Calculated properties

With r2SCAN, we obtain for Ta2N [P-31m] an average linear thermal expansivity at room temperature of 5.1 10⁻⁶/K, a linear thermal expansivity α averaged over the range 300–1000 K of 5.9 10⁻⁶/K, a direction-averaged linear thermal expansivity at room temperature from a full quasi-harmonic calculation of 5.2 10⁻⁶/K, a mode-averaged Grüneisen parameter ⟨γ⟩ at room temperature of 1.75, a thermal pressure slope αV·KT at room temperature of 4.5 MPa/K and a volumetric expansion from zero-point vibrations relative to the static lattice of 0.41 % of volume. As measured, Ta2N (phase not stated) has a linear thermal expansion coefficient of 5.2 10⁻⁶/K (293 to 1273 K, porosity 5.4%). Calculations on CuAu-ordered CuInS2 [P-4m2] with r2SCAN yield an average linear thermal expansivity at room temperature of 9.0 10⁻⁶/K, a linear thermal expansivity α averaged over the range 300–1000 K of 9.8 10⁻⁶/K, a direction-averaged linear thermal expansivity at room temperature from a full quasi-harmonic calculation of 9.4 10⁻⁶/K, a mode-averaged Grüneisen parameter ⟨γ⟩ at room temperature of 1.10, a thermal pressure slope αV·KT at room temperature of 2.0 MPa/K and a volumetric expansion from zero-point vibrations relative to the static lattice of 0.55 % of volume. With r2SCAN, we obtain for SrSi2O5 [Cmce] an average linear thermal expansivity at room temperature of 9.6 10⁻⁶/K, a linear thermal expansivity α averaged over the range 300–1000 K of 11.2 10⁻⁶/K, a direction-averaged linear thermal expansivity at room temperature from a full quasi-harmonic calculation of 10.5 10⁻⁶/K, a mode-averaged Grüneisen parameter ⟨γ⟩ at room temperature of 1.35, a thermal pressure slope αV·KT at room temperature of 3.5 MPa/K and a volumetric expansion from zero-point vibrations relative to the static lattice of 0.84 % of volume. Calculations on Mn3Pd5 [Cmmm] with r2SCAN yield an average linear thermal expansivity at room temperature of 13.1 10⁻⁶/K, a direction-averaged linear thermal expansivity at room temperature from a full quasi-harmonic calculation of 14.3 10⁻⁶/K, a mode-averaged Grüneisen parameter ⟨γ⟩ at room temperature of 2.14, a thermal pressure slope αV·KT at room temperature of 5.7 MPa/K, a volumetric expansion from zero-point vibrations relative to the static lattice of 0.45 % of volume and a 300 K volume of 15.03 Å3/atom.